Formula; System; Functional; Remark; Stable charge state across the GaAs band gap [e]
As dangling bond (backed by two Ga) with added H near the interface of Al2O3 on As-terminated GaAs(001); top interface Al2O3/GaAs(001) with As termination, no. 1, 0.7 Å on the GaAs side; DFT-r2SCAN; "one site in one model; shallow levels aren't counted; a lower structure may be missing"; 0.00